DFT results

| Formula | Functional | Remark | Result |
|---|---|---|---|
| Rh<sub>2</sub>Si contact to CdS (0001) | r2SCAN with HSE06 band edges | this method failed a lab check: a barrier's change between two contacts on one III–V crystal; this method failed a lab check: a barrier's change between two nitrides or other such compounds on Si or Ge | electron injection barrier 0.447 eV; hole injection barrier 1.72 eV |
| P4/mmm MnPt(110) on R-3m RbDyO2(10-14) | r2SCAN+rVV10 with HSE06 band edges | this method failed a lab check: a barrier's change between two metals on one substrate; 4f levels left out | electron injection barrier 2.00 eV; hole injection barrier 3.03 eV |
| I4<sub>1</sub>/amd MoB (001)/F-43m InSb (100) interface, fit 2 | r2SCAN+rVV10 with HSE06 band edges | this method failed a lab check: a barrier's change between two metals on one substrate | electron injection barrier 0.0221 eV; hole injection barrier 0.0666 eV |
| Tl on InP(001) | r2SCAN with HSE06 band edges | this method failed a lab check: a barrier's change between two contacts on one III–V crystal; this method failed a lab check: a barrier's change between two nitrides or other such compounds on Si or Ge | electron injection barrier 0.637 eV; hole injection barrier 0.699 eV |
| P6<sub>3</sub>/mmc Ti (10-10)/I-42d CuBSe<sub>2</sub> (110) interface | r2SCAN+rVV10 with HSE06 band edges | this method failed a lab check: a barrier's change between two metals on one substrate | electron injection barrier 1.32 eV; hole injection barrier 1.02 eV |
| W(110) on CaZrO3(001) (orthorhombic perovskite structure) | r2SCAN+rVV10 with HSE06 band edges | - | electron injection barrier 1.65 eV |
| Pnma NiSi (001)/P-42<sub>1</sub>m BaSe<sub>3</sub> (001) interface | r2SCAN+rVV10 with HSE06 band edges | this method failed a lab check: a barrier's change between two metals on one substrate | electron injection barrier 0.973 eV; hole injection barrier 0.885 eV |
| Pm-3m Ti3AlN(100) on Fm-3m SrO(100) | r2SCAN+rVV10 with HSE06 band edges | this method failed a lab check: a barrier's change between two metals on one substrate | electron injection barrier 0.614 eV; hole injection barrier 4.16 eV |